compound & case & method & remark & quadrupole coupling C_Q of ⁷¹Ga [MHz] & field-gradient asymmetry η \\
\hline
amorphous ternary oxide containing gallium and zinc in a mole ratio of 2 to 1 & Ga atom (bonded to 4 O; 3.57 Å from the defect) at interstitial H (charge -1; as H on metal; nearest metals Ga at 1.6 Å, Ga at 3.3 Å, Ga at 3.4 Å, Ga at 3.5 Å and Ga at 3.5 Å) & r2SCAN & such values missed their lab check; a learned potential made the glass; usually not the lowest form at this charge; the sign means little, as η is near 1 & 14.7 & 0.92 \\